Calculated properties

Calculations on InAsS4 [I-4] with DFT (PBEsol) yield a directionally averaged hole effective mass (harmonic mean) of 0.894 m_0, a modulus of rigidity (Hill average) of 10.27 GPa, a Hill Young's modulus E_H of 25.77 GPa, a stiffness matrix element C11 of 29.27 GPa and a stiffness matrix element C12 of 4.21 GPa.
With DFT (r2SCAN), we obtain for cesium rubidium oxide (CsRbO) [F-43m] a calculated density of 4.569 g/cm^3, a ⟨d_NN⟩ of 3.024 Å, a cell length a of 6.984 Å and an average distance from the O site to its 8 nearest neighbors of 3.024 Å.
Calculations on beryllium magnesium tin arsenide (BeMgSn2As4) [I-4] with DFT (PBEsol) yield a directionally averaged hole effective mass (harmonic mean) of 0.121 m_0, a modulus of rigidity (Hill average) of 29.34 GPa, a Hill Young's modulus E_H of 75.39 GPa, a stiffness matrix element C11 of 81.33 GPa and a stiffness matrix element C12 of 46.23 GPa.
With DFT (r2SCAN), we obtain for Au2In3 [P-3m1] an electron-phonon resistivity at 300 K of 15.7 micro-ohm cm.
Calculations on V4Rh4Ga2BiSb [I-4] with DFT (PBEsol) yield an E_f of -0.23 eV/atom.
Calculations on TaV3C2N2 [P3m1] with DFT (r2SCAN) yield an E_f of -0.72 eV/atom.
With PET-MAD-S 1.6 (machine-learned potential), we obtain for BAl4As4Sb [I-4m2] an E_f of -0.28 eV/atom.
With DFT (PBEsol), we obtain for SrCdSi [I-4m2] (on the lattice of SrAgSi) a theoretical band gap of 0.00 eV.